Within harmonic transition-state theory on rev-vdW-DF2, H2(ads) → 2 H(ads) on Ru(0001) with 6.9 preadsorbed Cl atoms per nm² (slab area 1.02 × 10⁻¹⁴ cm² per cell) (remark: this method missed its lab check on clean surfaces' barriers) is found to have a log10 of the forward rate constant in s⁻¹ (200 °C) of 9.4, a log10 of the forward rate constant in s⁻¹ (300 °C) of 9.5, a log10 of the forward rate constant in s⁻¹ (400 °C) of 9.5 and a log10 of the backward rate constant in s⁻¹ (300 °C, per site at unit coverages) of 8.7. the conversion of one adsorbed N2H4 to 2 adsorbed NH2 species on the molybdenum (321) surface precovered by CO at an areal density of 9.0 per nm² (slab area 1.11 × 10⁻¹⁴ cm² per cell) was studied in harmonic transition-state theory on rev-vdW-DF2 (remark: this method missed its lab check on clean surfaces' barriers; the layer rearranges into a lower form than its reference; the layer has a lower arrangement that the search missed; counts from the reactant's rearranged layer; the search may have missed a lower arrangement of the layer), where its log10 of the forward rate constant in s⁻¹ (200 °C) equals 9.7, its log10 of the forward rate constant in s⁻¹ (300 °C) equals 10.4 and its log10 of the forward rate constant in s⁻¹ (400 °C) equals 10.8. Within harmonic transition-state theory on rev-vdW-DF2, the reaction C2H2* → CHC* + H* on Ir(100) (remark: this method missed its lab check on barriers) is found to have a log10 of the forward rate constant in s⁻¹ (200 °C) of 4.5, a log10 of the forward rate constant in s⁻¹ (300 °C) of 6.1, a log10 of the forward rate constant in s⁻¹ (400 °C) of 7.2, a log10 of the backward rate constant in s⁻¹ (300 °C, per site at unit coverages) of 6.5 and a log10 of the reaction probability per collision from the gas (300 °C) of 0.0. Within harmonic transition-state theory on RPBE//rev-vdW-DF2, the reaction Rh(EtCp)* → Rh(cyclo[C(CHCH3)CHCHCHCH])* + H* on Rh(100) is found to have a log10 of the forward rate constant in s⁻¹ (200 °C) of 3.3, a log10 of the forward rate constant in s⁻¹ (300 °C) of 5.0 and a log10 of the forward rate constant in s⁻¹ (400 °C) of 6.2.